{"formula": "HfO2", "sg": "P42/nmc", "case": "(100) surface, 5.4 Å film", "xc": "DFT-PBE", "surface energy [J/m²]": 1.72}
{"formula": "ZrTiN2O", "sg": "Cc", "xc": "DFT-PBEsol", "remark": "doubtful: it includes the strain energy of another functional's geometry", "formation energy [eV per atom]": -2.09}